We ran PBE0-D3(BJ) on gaseous SnMe(NH2)3 and found that its Sn-C distance (centre to ligand) is 2.133 Å, its shortest Sn-N distance (centre to ligand) is 2.021 Å, its longest Sn-N distance (centre to ligand) is 2.032 Å, its intrinsic atomic orbital charge on the central Sn is 1.47 e and its Bader charge on the central Sn is 2.02 e.
When the reaction O-H* + Si(nPr)(OMe)3 → O-Si(OMe)3* + C3H8 (first ligand exchange) on OH-terminated amorphous SiO₂ (4.1 OH/nm²) (A = 1.45 nm² per surface cell) is calculated with RPBE//r2SCAN+rVV10 (remark: r2SCAN+rVV10 missed its lab check on barriers; one patch of a glass that a learned potential made), the activation barrier (from the adsorbed state) is 2.39 eV, the transition-state energy (relative to the separated reactants) is 2.44 eV, the reverse barrier (from the adsorbed products) is 3.54 eV and the overall barrier (largest rise from any state to a later one, desorption included) is 2.44 eV.
We ran ωB97X-D3(BJ) on gaseous BMe2(NH3)⁻ (singlet, in loosely held pieces, anion of: amminedimethylboron) (remark: the ion is at best metastable) and found that its zero-point energy is 2.932 eV.
When H2 adsorbed on a full inhibitor layer of methanethiol (bound by MeSH + OH* → CH3S* + H2O; 4.5 per nm²) on a-Al₂O₃ with a surface OH coverage of 7.2 per nm² (A = 1.11 nm² per cell) is calculated with transition-state theory on optB88-vdW//r2SCAN+rVV10 (remark: r2SCAN+rVV10 missed its lab check on layers' densities and losses; one patch of a glass that a learned potential made; the slab has a lower form), the Arrhenius activation energy of molecular desorption (250 °C) is 0.04 eV, the log10 of the rate constant of molecular desorption in s⁻¹ (150 °C) is 12.4, the log10 of the rate constant of molecular desorption in s⁻¹ (250 °C) is 12.5, the log10 of the rate constant of molecular desorption in s⁻¹ (350 °C) is 12.5 and the log10 of the rate constant of molecular desorption in s⁻¹ (450 °C) is 12.6.
When Mg on Ga's site in wurtzite GaN (P63mc) (charge -1, atom: Ga with 4 N at 1.91 to 1.96 Å, 3.2 Å from the defect) is calculated with HSE06 ΔSCF on r2SCAN geometries (remark: such values missed their lab check, which had only other elements), the core-level Ga 2p binding-energy shift (relative to the perfect crystal) is -0.49 eV.
We ran a collision-limit estimate on r2SCAN-D4//PBE0-D3(BJ) on the gas-phase reaction La(NCO)3 → La(NCO)2 + NCO (remark: not checked against measurements) and found that its log10 of an upper bound on the high-pressure rate constant in s⁻¹ (200 °C) is -36.0, its log10 of an upper bound on the high-pressure rate constant in s⁻¹ (300 °C) is -26.5 and its log10 of an upper bound on the high-pressure rate constant in s⁻¹ (400 °C) is -19.8.
When the aqueous half-reaction [VCl(H2O)5]²⁺ + e⁻ ⇌ [VCl(H2O)5]⁺ is calculated with ωB97M-V/C-PCM//B3LYP-D4 with no outer waters and a literature proton hydration energy (remark: the same calculation in ωB97M-V/SMD missed its lab check), the standard reduction potential vs SHE is 0.90 V.
When the surface reaction CH₂CO_ads → CH₂C_ads + O_ads on single-crystal Rh(211) is calculated with harmonic transition-state theory on rev-vdW-DF2 (remark: this method missed its lab check on barriers), the log10 of the forward rate constant in s⁻¹ (200 °C) is 7.0, the log10 of the forward rate constant in s⁻¹ (300 °C) is 8.0, the log10 of the forward rate constant in s⁻¹ (400 °C) is 8.8, the log10 of the backward rate constant in s⁻¹ (300 °C, per site at unit coverages) is 4.9 and the log10 of the reaction probability per collision from the gas (300 °C) is 0.0.
When the transition state of the gas-phase ligand exchange NiCp2 + AlCl3 → NiCpCl + AlCpCl2 (step 1 of 2 on the triplet surface) is calculated with ωB97X-D3(BJ), the Ni-C distance (bond that the reaction breaks) is 2.12 Å, the Ni-C Mayer bond order (bond that the reaction breaks) is 1.22, the Al-Cl distance (bond that the reaction breaks) is 2.13 Å, the Al-Cl Mayer bond order (bond that the reaction breaks) is 1.05, the Ni-Cl distance (bond that the reaction forms) is 3.14 Å and the Ni-Cl Mayer bond order (bond that the reaction forms) is 0.10.
When gaseous ZrCpBr2 (name: dibromo(cyclopentadienyl)zirconium) is calculated with ωB97M-V//ωB97X-D3(BJ), the change in the cation's energy on relaxing from the neutral's geometry is -0.07 eV.
We ran r2SCAN+rVV10 on the removal of one surface atom as GeH(g) on Si₀.₅Ge₀.₅(100)-(2×1), with one H on each dimer atom (surface area of 1.23 nm² per cell) (remark: not checked against measurements; an upper bound; one random arrangement of the alloy) and found that its removal energy (at the easiest site found, with any ligands taken from the surface) is 5.93 eV.
When an O atom (bonded to 2 In, 1 Ga and 1 Zn; 3.28 Å from the defect) at interstitial H (charge -1; as a hydroxyl; nearest metals Zn at 2.6 Å, Zn at 2.7 Å, In at 2.7 Å, Ga at 3.1 Å and Ga at 3.3 Å) in InGaZnO₄ (amorphous) is calculated with DFT (r2SCAN) (remark: not checked against measurements; a learned potential made the glass; metals trap two of the electrons, and in HSE06 such forms are almost never as stable as charge +1; includes a lasting rearrangement of the glass; without the cell's charged background, about 0.2 eV higher per unit of positive charge; with the core hole its sign may differ), the initial-state O 1s binding-energy shift (relative to its element's mean in the defect-free film) is 0.53 eV and the initial-state O 1s binding-energy shift (relative to the same atom without the defect) is 0.09 eV.
When the recoil ejection of NH from the surface of β-Si3N4(0001) with 6.0 Si-H and 6.0 NH per nm² (single 11.21 eV recoil event, entire NH fragment knocked perpendicularly away from the surface, initially held by 2 N–Si bonds with its N atom 1.22 Å lower than the highest atom, lateral cell area 1.50 nm², 0 K) is calculated with r2SCAN molecular dynamics, the gain in potential energy (at 80.44 fs) is 8.69 eV and the gain in potential energy (at 106.24 fs) is 7.86 eV.
We ran TASK on r2SCAN geometries on Tl-doped SiGe (F-43m, 7.3×10²⁰ cm⁻³, 3.12% of Ge sites substituted) (ordered alloy, neutral dopants in a periodic supercell, undoped r2SCAN lattice parameters, without SOC) (remark: not checked against measurements) and found that its band velocity relative to the undoped band's (corrected for the array's band folding, at the Fermi surface) is 0.98, its spectral weight kept by the unfolded band (at the Fermi surface) is 77 %, its share of the band on Tl (at the Fermi surface) is 8.7 % and its share of the band on the replaced atom before doping (at the Fermi surface) is 1.9 %.
When thermal atomic layer deposition of ruthenium on the Ru(0001) surface with Ru(dmbd)(CO)₃ followed by O₃ and then H₂ (doses: 10 Pa for 2 s then 100 Pa for 10 s then 100 Pa for 10 s, with 5 s purges, dmbd: 2,3-dimethylbutadiene) is calculated with a mean-field microkinetic model on optB88-vdW//rev-vdW-DF2 (worse than guessing on published processes) (remark: this model missed its lab check; the model has no sink for the precursor's carbon, so any that stays limits growth; no sign that the precursor is stable), the highest temperature of the ALD window (scanned from 50 to 400 °C) is 400 °C.
When the Σ39 (752)[-111] symmetric tilt grain boundary in CsCl-type IrAl is calculated with RPBE (remark: not checked against measurements), the grain boundary energy is 1.217 J/m².
When ZrOI⁻(g) → ZrO(g) + I⁻(g) is calculated with ωB97M-V//ωB97X-D3(BJ) (remark: not checked against measurements; spin-contaminated; a ground state's spin is unsure), the dissociation energy at 0 K is 1.99 eV.
When the gas-phase reaction Rh(MeCp)(chd) → Rh(cyclo[CH2CHCHCHCHCH]) + cyclo[C(CH3)CHCH2CHCH] (chd: 1,3-cyclohexadiene) is calculated with transition-state theory on PBE0-D3(BJ) with Lindemann falloff (remark: the same calculation in ωB97M-V missed its lab check on main-group rates; the saddle lies below the separated products; a ground state's spin is unsure), the log10 of the rate constant in s⁻¹ (300 °C, in 100 Pa of N2) is -13.1.
We ran LAK + Landauer transport on the Ta-doped Σ11(332)[1-10] symmetric tilt grain boundary in bcc Mo (replacing Mo, 1.07 solute atoms per nm²) (remark: the same calculation in r2SCAN missed its lab check on pure metals' clean boundaries; may not be converged) and found that its specific resistance added to the clean boundary's is -0.026 fΩ m², its specific resistance is 0.931 fΩ m², its mean electron reflection probability is 51.9 % and its Landauer conductance per area is 0.5571 ×10¹⁵ S/m².
We ran PBE0-D3(BJ)//ωB97X-D3(BJ) on the gas-phase dissociative ionization e⁻ + Ta(O)H(OiPr)2 → TaO(OiPr)2 + H⁺ + 2 e⁻ (remark: not checked against measurements) and found that its thermochemical threshold energy at 0 K is 17.01 eV.
When NiAl (No. 221) (under [110] uniaxial compressive stress) is calculated with DFT-PBEsol, the true compressive stress (at 12% compressive strain) is 16.3 GPa, the true compressive stress (at 12.8% compressive strain) is 16.4 GPa, the true compressive stress (at 14% compressive strain) is 16.2 GPa and the true compressive stress (at 16% compressive strain) is 14.7 GPa.
When the gas-phase reaction Ru(C6H6) + Si(OH)(NH2)3 → RuH(OSi(NH2)3)(C6H6) (second reactant: a molecular model of a silanol on nitride; surface modeled: silicon nitride) is calculated with transition-state theory with Eckart tunneling on PBE0-D3(BJ)//ωB97X-D3(BJ) (ωB97X-V for some structures) (remark: not checked against measurements; another of the model's groups binds in the highest saddle, which may lie too low; needs a change of spin, so may be far slower; overstated, as the saddle lies below the reactants), the log10 of the rate constant in cm³ molecule⁻¹ s⁻¹ (100 °C, singlet path, high-pressure limit) is -9.6, the log10 of the rate constant in cm³ molecule⁻¹ s⁻¹ (200 °C, singlet path, high-pressure limit) is -9.6, the log10 of the rate constant in cm³ molecule⁻¹ s⁻¹ (300 °C, singlet path, high-pressure limit) is -10.1 and the log10 of the rate constant in cm³ molecule⁻¹ s⁻¹ (400 °C, singlet path, high-pressure limit) is -10.9.
We ran r2SCAN+rVV10//rev-vdW-DF2 on SiH₂Cl adsorption on Ru/Si-terminated CsCl-type RuSi(110) (remark: the same calculation in rev-vdW-DF2 missed its lab check) and found that its formation energy (against SiH4(g), HCl(g) and H2(g)) is -2.38 eV.
When one Kr atom in amorphous phase of HfO₂ (at one cell's limiting aperture, a ring window of 6 Hf and 6 O atoms, centered 0.78 Å from the closest atom of the undeformed glass, nearest contact Kr–O 2.44 Å) is calculated with r2SCAN on r2SCAN+rVV10 geometries (remark: not checked against measurements; a learned potential made the glass; bonds of the glass change; a lower path may be missing), the barrier to permeation (highest point of the easiest path through the glass, relative to the free gas) is 6.72 eV and the barrier to diffusion (highest point of the easiest path through the glass, relative to the lowest site) is 4.06 eV.